Computed values

Q: What does rev-vdW-DF2//r2SCAN+rVV10 give for SiH4 on Cl-terminated Si0.5Ge0.5(100)-(2×1), with one Cl per dimer atom (molecular adsorption, coverage 0.82 nm⁻²) (remark: not checked against measurements; one random arrangement of the alloy)?
A: The adsorption energy (negative if bound) is -0.13 eV.

Task: estimate the ωB97M-V//r2SCAN+rVV10 result for Hf(OiPr)4 adsorbed on amorphous Al2O3 with 7.2 OH per nm² (coverage 0.45 per nm², intact) (remark: not checked against measurements; one small patch, and a learned potential made the glass; counts from the monomer, though the vapour can be largely dimers; the surface is metastable, as it has a lower form).
Answer: adsorption energy (negative if bound) -2.86 eV

Q: What does RPA+rSE@PBEsol//r2SCAN+rVV10 give for RuO4 adsorbate on a dried a-SiO2 slab with strained, exposed Si and 1.4 free OH groups/nm² (molecular adsorption, coverage 0.69 nm⁻²) (remark: not checked against measurements; one small patch, and a learned potential made the glass; the surface is metastable, as it has a lower form)?
A: The adsorption energy (negative if bound) is -1.02 eV.

Q: What does optB88-vdW//rev-vdW-DF2 give for AlH(CH3)I adsorbate on Al-terminated γ-TiAl (110) (remark: the same calculation in rev-vdW-DF2 missed its lab check; some starts fell apart, so it may be short-lived)?
A: The adsorption energy E_ads (negative = bound) is -1.88 eV and the ΔE_form (ref. Al(s), CH4(g), HI(g), H2(g)) is -1.98 eV.